Computed values

cubic indium gallium antimonide InGa<sub>3</sub>Sb<sub>4</sub> in P-43m, holes; r2SCAN+SOC (remark: The undoped crystal's own electrons and holes change the coefficient by 10 μV/K or more up to 10¹⁹ per cm³ at 300 K, up to 10¹⁹ at 600 K and up to 10¹⁹ at 900 K, and the second set's often at heavier doping and lower temperature too. Those values, of which some even have their sign reversed, hang on the gap, and on giving electrons and holes the same relaxation time. r2SCAN can close a real gap); highest power factor normalised by the relaxation time at 600 K with a Seebeck coefficient of magnitude no less than 100 microvolts per K 13 ×10¹⁰ W/(m K² s); highest power factor normalised by the relaxation time at 900 K with a Seebeck coefficient of magnitude no less than 100 microvolts per K 29 ×10¹⁰ W/(m K² s)
huntite-type lanthanum scandium borate, electrons; r2SCAN+SOC (remark: The electrons are so heavy that they may hop rather than move in bands, which the calculation assumes); (S²σ/τ)_max at room temperature 1.7 ×10¹⁰ W/(m K² s); (S²σ/τ)_max at T = 600 K 2.0 ×10¹⁰ W/(m K² s); (S²σ/τ)_max at T = 900 K 2.3 ×10¹⁰ W/(m K² s)